* gas-phase formation of H⁻ and ClO from the loosely held adduct HOCl⁻: ωB97M-V//ωB97X-D3(BJ) (remark: not checked against measurements) 0 K dissociation energy 5.18 eV